Calculated properties

rhombohedral Cd2Hg2Se5Zn (#160) / r²SCAN / minimum optical phonon frequency ω_min at the Γ point (imaginary modes negative) 17.31 cm-1
trigonal HfS3Se5Ti3 (#156) / rVV10 / minimum optical phonon frequency ω_min at the Γ point (imaginary modes negative) 17.25 cm-1
monoclinic NbS4Te2W2 (#8), at 1.5 GPa / r²SCAN+D3(BJ) / minimum optical phonon frequency ω_min at the Γ point (imaginary modes negative) 81.49 cm-1
rhombohedral Al2Ga4InN7 (#160) / GGA-PBEsol / minimum optical phonon frequency ω_min at the Γ point (imaginary modes negative) 74.32 cm-1 / direction-averaged optical dielectric constant 7.500 / phonon thermal conductivity along the c-axis at 300 K 6.726 W/m-K / static refractive index n(0) averaged over directions 2.739
LaAuOS (Cmme) / GGA-PBEsol / minimum optical phonon frequency ω_min at the Γ point (imaginary modes negative) 38.61 cm-1
orthorhombic Fe2Pd (#65) / HSE (remark: doubtful: the run may have ended in a false, metastable or unconverged electronic or spin state) / minimum optical phonon frequency ω_min at the Γ point (imaginary modes negative) -487.2 cm-1
tetragonal Ag2Ga2La (#139) / r²SCAN (remark: doubtful) / minimum optical phonon frequency ω_min at the Γ point (imaginary modes negative) 52.13 cm-1
orthorhombic CaMgSSe (#38) / GGA-PBEsol / minimum optical phonon frequency ω_min at the Γ point (imaginary modes negative) -82.50 cm-1
trigonal Ba2CaSb2 (#164) / GGA-PBEsol / minimum optical phonon frequency ω_min at the Γ point (imaginary modes negative) 56.16 cm-1
BaNi2P2 (I4/mmm), +2.4% biaxial strain in the (001) plane / HSE / minimum optical phonon frequency ω_min at the Γ point (imaginary modes negative) -78.24 cm-1
tetragonal AgInMgTi (#99) / SG4 / minimum optical phonon frequency ω_min at the Γ point (imaginary modes negative) 86.37 cm-1
YCuSSe (Cmm2) / MACE-MPA-0 (machine-learned potential) / minimum optical phonon frequency ω_min at the Γ point (imaginary modes negative) 19.67 cm-1
half-Heusler MgPtSb, ε_biax = +0.5% in the (110) plane / GGA-PBEsol / minimum optical phonon frequency ω_min at the Γ point (imaginary modes negative) 134.3 cm-1
LuTiSbO6 (P312), on the lattice of LuHfSbO6 / r²SCAN+D3(BJ) / minimum optical phonon frequency ω_min at the Γ point (imaginary modes negative) 86.67 cm-1 / direction-averaged optical dielectric constant 4.513 / static refractive index n(0) averaged over directions 2.124 / signed birefringence (n_ε − n_ω) -0.277
Hf2Ti2P (P-3m1) / r²SCAN / minimum optical phonon frequency ω_min at the Γ point (imaginary modes negative) 86.66 cm-1
cubic CuGaLaSc (#216) / PET-MAD-S 1.6 (machine-learned potential) / minimum optical phonon frequency ω_min at the Γ point (imaginary modes negative) 37.41 cm-1